DFT results

1. MoO<sub>2</sub>Cl<sub>2</sub> + CH<sub>3</sub>SH → MoO<sub>2</sub>(CH<sub>3</sub>S)Cl + HCl (gas-phase protonolysis): PW6B95-D3(BJ)//ωB97X-D3(BJ) (remark: the same calculation in ωB97M-V missed its lab check on activation energies) enthalpy of activation at 298 K (singlet pathway, from separated reactants) 52.1 kJ/mol